Simulation summary

optB88-vdW//rev-vdW-DF2 predicts that the reaction CN* → C* + N* on Ru(0001) (remark: not checked against measurements) has a reaction energy with each species adsorbed separately of -0.90 eV.

rev-vdW-DF2 gives the decomposition of surface-bound CH2OH to surface-bound CHOH and hydrogen adatom on Mo(111) (remark: not checked against measurements) a reaction energy with each species adsorbed separately of -0.02 eV.